DFT results

## SnGe3 (P-4m2)
PBEsol results
remark: without LO-TO splitting
ω_max(Γ): 255 cm^-1

## Mn6ZnGeC2 (P4/mmm)
PBE results
magnetic moment per atom: 0.8 μ_B/atom

## calomel (mercurous chloride), keeping the HgBr lattice
PET-OMAD-S+D3(BJ) (machine-learned potential) results
lowest q = 0 optical phonon frequency ν_opt (minus sign if imaginary): 34.35 cm^-1

## wolframite nickel tungstate, +1.5% strain along the [001] axis, no transverse cell relaxation
PET-OMat-S (machine-learned potential) results
elastic strain energy: 2.326 meV per atom
uniaxial normal stress (compression negative): 4.326 GPa

## ordered Ga0.5Al0.5As (P3m1)
PBE results
Debye temperature from elastic wave velocities: 346.4 K

## MgLaAlO4 (I4mm)
MACE-MPA-0 (machine-learned potential) results
average volume per atom: 13 Å^3/atom

## Mg2YB6 (Cmmm)
revTPSS results
remark: doubtful: it includes the strain energy of another functional's geometry
enthalpy of formation: -0.3 eV per atom

## ordered LaTa0.5Nb0.5O4 (P2), keeping the Lu2TaNbO8 lattice
PBEsol results
CBM effective mass: 1.77 m_e

## CdI2-type platinum diselenide, +3% biaxial strain in (0001), no Poisson relaxation
PBE+D3(BJ) results
remark: without LO-TO splitting
ω_max(Γ): 207 cm^-1

## LuYO2F2 (R3m)
PBEsol results
average volume per atom: 13 Å^3/atom

## ordered TiSi0.5Ge0.5N2O (P1), biaxially strained by +0.5% in the (001) plane
PBEsol results
average volume per atom: 15 Å^3/atom

## GeBi2Sb2Te7 (P3m1), biaxially strained by +3% in the (0001) plane
LDA results
average volume per atom: 31 Å^3/atom

## ZnSiN2 (P3m1)
PET-MAD-S 1.6 (machine-learned potential) results
lowest q = 0 optical phonon frequency ν_opt (minus sign if imaginary): 180.0 cm^-1

## Pt2PdSi (P2_1/m), keeping the Pt2GeSi lattice
PBE results
DOS near EF (about ±0.2 eV): 0.481 states/eV per atom

## Cu2HgSiTe4 (Ama2)
PET-OMat-S+D3(BJ) (machine-learned potential) results
B0: 54 GPa

## rock-salt rubidium bromide (Fm-3m), at 1 GPa
LDA results
CBM effective mass: 0.35 m_e